Calculated properties

We ran PET-OMAD-S (machine-learned potential) on substitutional arsenic on the silicon site (next to 3 C) in CSi3 [R3m] (1 out of 21) and found that its ΔE_sub is 1.70 eV.

When MgHf2N3I [P4/mmm] is calculated with DFT (LDA), the computed band gap is 0.00 eV.

We ran HSE06@PBE on the (11-20) surface of InAlSb2 [P3m1] (6.7 Å film) and found that its computed band gap is 0.98 eV.

When B3N2P [Cm] is calculated with PBE0@PBE, the computed largest spacing between adjacent energy levels near the Fermi level is 2.582 eV and the computed occupied-unoccupied gap is 2.582 eV.

We ran DFT-PBEsol on neutral scandium on the tantalum site in ScSi2TaO8 [I-4m2] (supercell size: 48 atoms) (remark: doubtful: the moment doesn't fit the electron count, so bands are partly filled on this k-mesh) and found that its M_tot per cell is 1.816 μB and its maximum site-projected spin moment is 0.112 μB.

We ran DFT-PBE on the (100) surface of perovskite YTiO3 [Pnma] (8.6 Å film) and found that its net spin moment is 0.20 μ_B/atom.

We ran DFT-PBE on MnSnSb2O8 [C2/m] and found that its average volume per atom is 14.6 Å3/atom.

When monoclinic CoGe(110) surface (10.6-Å-thick slab) is calculated with BLYP, the density of states N(E) averaged over approximately E_F ± 0.2 eV is 0.762 states/eV per atom.

When substitutional magnesium on the iron site in Fe2TeSO8F2 [C2] (1 out of 4) is calculated with DFT-PBE, the M_tot per cell is 4 μB and the maximum site-projected spin moment is 4.136 μB.

When Zn3PbSn2As3P3 [Pmm2] is calculated with PET-MAD-S 1.6 (machine-learned potential), the E_mix (ref. Zn3PbSn2P6 and Zn3PbSn2As6, both P-4m2) is 3.264 meV/atom.

We ran DFT-PBE on TiNbAlC(10-10) surface [P-3m1] (10.6-Å-thick slab) (remark: doubtful: it includes the strain energy of another functional's geometry) and found that its surface energy is 2.75 J m-2.

We ran DFT-PBE on a free-standing 2D crystal of TiPtSe2Te2 [P3m1] (1 layer thick) and found that its computed band gap is 0.00 eV.